Calculated properties

MgIn2TiO6 (R3) was studied in r²SCAN, where its direction-averaged hole mass mh (harmonic mean) equals 2.327 mₑ.
monoclinic BaSiP2O8 (C2/m, #12) (-2% uniaxial strain along [010]) was studied in r²SCAN, where its cell length a equals 7.992 Å, its b-axis length equals 4.874 Å, its c equals 7.695 Å, its mass density equals 3.950 g/cm^3, its mean NN distance equals 1.649 Å and its shortest Ba–neighbor distance in the first coordination shell equals 2.781 Å.
Within HSE06, trigonal TaVN2 (P31m, #157) is found to have an average volume per atom of 10 Å3/atom.
LuScTe2BrCl (Pmm2) was studied in HSE06+D3, where its average volume per atom equals 32 Å3/atom.
orthorhombic B4PAsSb2 (Pmm2, #25) was studied in HSE06, where its computed band gap equals 0.9 eV.
MnP (Cmcm) was studied in PBEsol+SOC, where its density of states N(E) averaged over approximately EF ± 0.2 eV equals 0.762 states/eV per atom.
Within PBEsol, orthorhombic Sc3Ir3Rh3AlGa2 (Imm2, #44) is found to have a vL (polycrystal) of 5.396 km s⁻¹, a vt (polycrystal) of 2.931 km s⁻¹ and a Debye temperature derived from elastic moduli of 397.7 K.
tetragonal HfCo2Au (P4/mmm, #123) was studied in HSE06, where its computed band gap equals 0.0 eV.
cubic Rb2NbCl6 (Fm-3m, #225) was studied in r²SCAN, where its average volume per atom equals 28 Å3/atom.
Within r²SCAN, anatase HfO2 (I41/amd) (at 6 GPa) is found to have a computed band gap of 5.1 eV. As measured, HfO2 (phase not stated) has a band gap of 6.0 eV (gate dielectric).
monoclinic Ag2Al2SSe3 (C2, #5) was studied in r²SCAN, where its ⟨d⟩ from the Ag site to its 4 NNs equals 2.644 Å.
monoclinic In2Ga2NAs3 (Cm, #8) was studied in r²SCAN, where its maximum phonon frequency at Γ (simulation cell) equals 557.1 cm^-1 and its mixing energy relative to Ga4NAs3 and In4NAs3 in the Cm structure equals -17.37 meV/atom.
Within PBEsol, Hf2CrN (P63/mmc) (remark: not the ground state) is found to have a C13 of 69.94 GPa, a C33 of 290.1 GPa, a C44 of 75.51 GPa, a maximum local spin moment of 2.066 Bohr magnetons, a Poisson's ratio (Voigt–Reuss–Hill average) of 0.251 and a vL (polycrystal) of 4.838 km s⁻¹.
Within HISS, tetragonal MgCd2Hg2Te5 (I-4m2, #119) is found to have an average volume per atom of 34 Å3/atom.
monoclinic ZrNbAl6 (C2/m, #12) was studied in PBEsol, where its density of states N(E) averaged over approximately EF ± 0.2 eV equals 0.289 states/eV per atom, its G_Hill equals 97.96 GPa, its Young's modulus (Voigt–Reuss–Hill average) equals 231.1 GPa, its Poisson's ratio (Voigt–Reuss–Hill average) equals 0.179, its vL (polycrystal) equals 7.576 km s⁻¹ and its vt (polycrystal) equals 4.735 km s⁻¹.
Within HSE06, tetragonal CaFe2S4 (I4/m, #87) is found to have a mass density of 2.807 g/cm^3, a mean NN distance of 2.346 Å, a cell length a of 7.561 Å, a c of 5.796 Å and a ⟨d⟩ from the Ca site to its 12 NNs of 3.642 Å.